We ran r2SCAN+U on MgNiCo3O8 in R3m and found that its calculated density is 4.88 g/cm³ and its energy above the convex hull of competing phases is 101 meV/atom.
We ran r²SCAN on rhombohedral BaSn(BO$_{3}$)$_{2}$ in R$\bar{3}$c, #167 and found that its calculated density is 4.81 g/cm³, its energy above the convex hull of competing phases is -25 meV/atom and its cohesive energy per atom is 6.08 eV atom⁻¹.
When hexagonal IrPb in P6$_{3}$/mmc, #194 is calculated with r²SCAN, the calculated density is 15.78 g/cm³, the energy above the convex hull of competing phases is 192 meV/atom, the cohesive energy per atom is 4.78 eV atom⁻¹ and the DOS at E$_{F}$ is 0.43 per eV per atom.
We ran r2SCAN+rVV10 on rhombohedral Hf$_{4}$SiAsTe$_{3}$ in R3m, #160 and found that its calculated density is 9.30 g/cm³, its energy above the convex hull of competing phases is 84 meV/atom, its cohesive energy per atom is 5.59 eV atom⁻¹ and its DOS at E$_{F}$ is 0.48 per eV per atom.
We ran PBE on V3B in Cmcm and found that its calculated density is 6.01 g/cm³, its energy above the convex hull of competing phases is 40 meV/atom, its cohesive energy per atom is 6.02 eV atom⁻¹ and its DOS at E$_{F}$ is 0.94 per eV per atom.
We ran PBE on rhombohedral TiMnFe$_{4}$Si$_{2}$ in R$\bar{3}$m, #166 and found that its calculated density is 7.09 g/cm³, its energy above the convex hull of competing phases is 5 meV/atom, its cohesive energy per atom is 5.25 eV atom⁻¹ and its DOS at E$_{F}$ is 0.64 per eV per atom.
When cubic RbMnFeF$_{6}$ in F$\bar{4}$3m, #216 is calculated with r2SCAN+U, the calculated density is 3.83 g/cm³ and the energy above the convex hull of competing phases is 2 meV/atom.
When A-type lanthana is calculated with r²SCAN, the calculated density is 6.59 g/cm³ and the cohesive energy per atom is 6.96 eV atom⁻¹. In experiments on it, the density is 6.51 g/cm³ (hexagonal, X-ray) and the cohesive energy is 7.04 eV per atom.
When WB4 in P63/mmc is calculated with r²SCAN, the calculated density is 9.13 g/cm³, the cohesive energy per atom is 6.79 eV atom⁻¹ and the DOS at E$_{F}$ is 0.09 per eV per atom.
We ran r2SCAN+rVV10 on triclinic Au(AsF$_{6}$)F$_{2}$ in P$\bar{1}$, #2 and found that its calculated density is 5.07 g/cm³, its energy above the convex hull of competing phases is 27 meV/atom and its cohesive energy per atom is 3.18 eV atom⁻¹.
When monoclinic Na$_{2}$CoFeO$_{4}$ in P2/m, #10 is calculated with r²SCAN, the calculated density is 4.70 g/cm³, the energy above the convex hull of competing phases is 53 meV/atom and the cohesive energy per atom is 4.50 eV atom⁻¹.
When triclinic AsN$_{3}$S$_{20}$Cl$_{4}$ in P1, #1 is calculated with r2SCAN+D4, the calculated density is 1.94 g/cm³.